DFT results

## TiSbS4 (P2/m)
r2SCAN+rVV10 results
L*: 60
color coordinate a*: 1
b*: 4
C*_ab: 4

## TlMnScBr6 (P-31c, No. 163)
r2SCAN+U+rVV10 results
m_n* parallel to the (001) plane: 4.1 m_e
electron effective mass along [001]: 4.7 m_e

## CrRhSbO6 (P42nm)
r2SCAN+U results
formation energy per atom: -1.66 eV/atom

## TlYP2Se6 (P21, No. 4)
r2SCAN+rVV10 results
number of electrons in occupied 6s states per Tl atom: 2.0
centre of gravity of the occupied Tl 6s states with respect to the top of the valence band: -4.06 eV
number of electrons in occupied 6p states per Tl atom: 1.0
number of electrons in occupied 4d states per Y atom: 1.7
number of electrons in occupied 3p states per P atom: 3.0
number of electrons in occupied 4p states per Se atom: 4.4

## ScZnInGa (Pmmm, No. 47)
r2SCAN results
formation energy per atom: -0.43 eV/atom

## LiY2AgTe4 (P2/m)
r2SCAN+rVV10 results
convex hull distance ΔE_hull: 33 meV atom⁻¹
cohesion energy: 4.21 eV/atom
density ρ: 5.82 g/cm³
ΔH_f (incl. SOC): -1.266 eV/atom

## PdGeSb (P21/c, No. 14)
r2SCAN results
Pd 4d partial density of states at the Fermi level per eV per Pd atom: 0.054
Ge 4s partial density of states at the Fermi level per eV per Ge atom: 0.026
Ge 4p partial density of states at the Fermi level per eV per Ge atom: 0.10
Sb 5s partial density of states at the Fermi level per eV per Sb atom: 0.015
Sb 5p partial density of states at the Fermi level per eV per Sb atom: 0.16

## MnTeO2 (R-3m, No. 166)
r2SCAN+U results
Fermi-level density of states g(E_F) in the presence of SOC: 0.28 per eV per atom